Simulation summary

With DFT (PBEsol), we obtain for Sb substituting for Te (site 4 of 5) in Zn6SeTe5 (P3m1) (20% Sb) a lattice parameter a of 4.191 Å, a c of 21.19 Å, an average nearest-neighbor distance at the 4-coordinate dopant site of 2.635 Å and a volumetric strain based on volume per atom of -0.649 %.
With r²SCAN+D3(BJ), we obtain for Al1 Ga3 N2 P2 (Cm, No. 8) an effective mass of electrons of 0.17 m_0.
Calculations on the In1 Sb1 (010) surface (Pmmn, No. 59) (9.0 Å film) with DFT (PBE) yield a surface energy γ of 0.29 J m⁻².
With PBE+D3(BJ), we obtain for S-site As (site 1 of 2) in S1 Se1 W1 (C2/m, No. 12) (1 in 8) a lattice parameter a of 25.34 Å, a b-axis lattice constant of 3.234 Å, a c of 5.590 Å, an average nearest-neighbor distance at the 3-coordinate dopant site of 2.525 Å and a volumetric strain based on volume per atom of -0.134 %.
Calculations on B1 Ga1 P2 (R3m, No. 160) with DFT-LDA (remark: doubtful) yield a calculated largest eigenvalue gap in the neighborhood of the Fermi level of 0.452 eV and a calculated ε(lowest unoccupied) − ε(highest occupied) of 0.452 eV.
With DFT (r2SCAN), we obtain for La2HfTiO7 (Imma) a mass per unit volume of 6.895 g/cm^3, an average nearest-neighbour interatomic distance of 2.090 Å, a lattice parameter a of 7.483 Å, a b-axis lattice constant of 7.491 Å, a c of 10.59 Å and a mean interatomic distance between titanium and its 6 nearest neighbouring atoms of 1.995 Å.
With LAK, we obtain for As1 Nb4 P3 (Cm, No. 8) an electronic DOS in a window of about ±0.4 eV centered on the Fermi energy of 0.224 states/eV per atom.
With DFT (PBE), we obtain for Mo2 O12 Te1 W1 (Cm, No. 8) (remark: doubtful: it includes the strain energy of another functional's geometry) an enthalpy of mixing ΔH_mix from the Cmm2 end members WMoO6 and TeMoO6 of -5.788 meV per atom.